First-principles data

r²SCAN gives TiNi2Ga5 (I4/mmm) a zz component of the Ti electric-field-gradient tensor in its principal axis system of -0.96 ×10²¹ V/m², a ηQ(Ti) of 0.00, a size of the Ti NMR quadrupolar coupling CQ of 5.74 MHz, a highest ν_NQR(Ti) of 1.23 MHz, a zz component of the Ni electric-field-gradient tensor in its principal axis system of 0.57 ×10²¹ V/m² and a ηQ(Ni) of 0.00.

r²SCAN gives Pd4BiAs3 (Imm2) a mean Bader charge on palladium atoms of -0.15 e, a mean Bader charge on bismuth atoms of 0.58 e and a mean Bader charge on arsenic atoms of 0.00 e.

r²SCAN predicts that RbAu4In2 (I4/mcm) has an ωp of 4.79 eV, a r.m.s. Fermi speed of 8.40 ×10⁵ m/s, a product of resistivity and mean free path of 19.4 ×10⁻¹⁶ Ω m², a lowest Drude plasma frequency of 3.84 eV, a maximum plasma frequency of 6.28 eV and a resistivity–mean free path product along the best axis of 11.9 ×10⁻¹⁶ Ω m².

r2SCAN shifted to the HSE06 gap gives SrZnPoO5 (C2/c) a refractive index (589 nm, 12° from c) of 2.20, a n (E ∥ b, λ = 589 nm) of 2.29 and a principal refractive index at 589 nm (36° from a) of 2.39.

r²SCAN predicts that Ti11Au4Zn9 (Cmmm) has a computed band gap Eg of 0.00 eV.

r²SCAN gives PdCu5Al6 (Cmmm) a real relative permittivity (n² − k²) at 633 nm of -11 and an imaginary permittivity ε″ at 633 nm of 33.

r²SCAN gives Zr2MnPt (P4/mmm) a zz component of the Zr electric-field-gradient tensor in its principal axis system of -0.10 ×10²¹ V/m², a ηQ(Zr) of 0.00, a size of the Zr NMR quadrupolar coupling CQ of 0.431 MHz, a highest ν_NQR(Zr) of 0.129 MHz, a zz component of the Mn electric-field-gradient tensor in its principal axis system of 1.69 ×10²¹ V/m² and a ηQ(Mn) of 0.00.

r²SCAN gives Tb3Si2O6Cl5 (C2/m) an elastic stiffness constant C11 of 140 GPa, an elastic stiffness constant C12 of 23.9 GPa, an elastic stiffness constant C13 of 54.1 GPa, an elastic stiffness constant C22 of 106 GPa, an elastic stiffness constant C23 of 10.4 GPa and an elastic stiffness constant C33 of 121 GPa.

r²SCAN gives HfCu2Au2 (R-3m) a mean imaginary dielectric constant ε₂ due to interband transitions at wavelengths of 800 to 2500 nm of 21.

r²SCAN predicts that Sc6As2TeSe3 (C2/m) has a real relative permittivity (n² − k²) at 633 nm of 3.1 and an imaginary permittivity ε″ at 633 nm of 3.7.

r²SCAN gives Sr2Pt7Ga12 (P-6) a density of states at the Fermi level with spin-orbit coupling of 0.28 per eV per atom.

r2SCAN+U gives Li2FeCl4 (Imma) a net magnetic moment μ of 0.00 Bohr magnetons per atom.

HSE predicts that C8H7N9O8 (P-1) has a computed lowest direct bandgap of 4.00 eV and a computed band gap with SOC of 3.96 eV.

r2SCAN+rVV10 predicts that C15H18N2 (P-1) has an elastic stiffness constant C45 of -0.9 GPa, an elastic stiffness constant C46 of 0.5 GPa and an elastic stiffness constant C56 of 0.0 GPa.

r²SCAN gives Pd3AuAs8 (R-3) a volume-normalized absorption cross section of a small nanosphere in water (400–700 nm) of 9.2 μm²/μm³ and a volume-normalized absorption cross section of a small nanosphere in water (700–1350 nm) of 3.2 μm²/μm³.

r2SCAN+rVV10 shifted to the HSE06 gap gives Rb4La3CeSe8 (R-3m) a direct optical absorption onset E_onset at 1 μm⁻¹ of 4.71 eV, a computed excess of the optical onset over the energy gap of 1.73 eV, a direct optical absorption onset E_onset at 10 μm⁻¹ of 4.87 eV, an α_direct at λ = 589 nm of 0.00 per μm and a theoretical maximum power conversion efficiency of a 0.5 μm thick solar cell from direct absorption of 1.1 %.